DFT results

compound, space group, system, functional, remark, result
Ba1 Hf2 O6 Sr1, R3m, -, GW (G0W0 from PBEsol), -, calculated smallest direct gap 5.311 eV
C1 N1 Ta1 V1, R3m, -, PBEsol, -, volume 9.8 Å³ per atom
Ba1 I1 Lu1 O2, Cmcm, in the BaBiO2I lattice, optB88-vdW, -, calculated band gap 2.82 eV
hexagonal Eu2O3, -, in the Pr2O3 lattice, PBEsol, -, density of states within about 0.2 eV of the Fermi level 1.680 states/eV per atom; spin polarisation near the Fermi level 100 %; largest spin moment on one atom 6.058 μB
B19 WIr, -, +1.12% [001]/[010] shear strain, LAK, -, density of states within about 0.2 eV of the Fermi level 0.576 states/eV per atom; mean Fermi velocity 5.951 10⁵ m/s
HfSn3S8, -, "sheet, +1% biaxial strain in its plane", LDA, -, electron affinity 6.06 eV
Al1 As2 Ga1, Cm, under biaxial strain of +1.6% in the (100) plane, PBEsol, -, lattice constant a 14.88 Å; lattice constant b 4.079 Å; lattice constant c 7.050 Å; density 4.344 g/cm³; mean distance to the nearest neighbour 2.474 Å; shortest distance from Al to its first shell of neighbours 2.471 Å
As3 Ga2 In4 P3, Cm, under biaxial strain of -1% in the (001) plane, PBEsol, doubtful: the gap is so narrow that the bands may be inverted, hole mass (harmonic mean over directions) 0.062 m_e